NiSeS [P213]; PBEsol+DMFT; max. long-lived d moment (PM state) 0.325 μB; maximum equal-time d-shell moment 1.105 μB; quasiparticle mass renormalization 1.591
C11b Cr2Al; PBEsol+DMFT; max. long-lived d moment (PM state) 0.275 μB; maximum equal-time d-shell moment 1.950 μB